second intermediate in the aqueous cleavage of the Si-Si bond of SiH(SiH3)F-SiH3 (a cluster model of silicon) by water (helped by H3PO4), 3 further explicit waters, etchant at 1 mol/L, associative path; at this point: with the bond broken and a new group on the center by B3LYP-D4/C-PCM -> internuclear distance of the scissile Si–Si bond to the leaving group 4.123 Å, Si–O distance to the incoming group 1.644 Å, angle between the newly bound group and the leaving group at the reaction center 44 °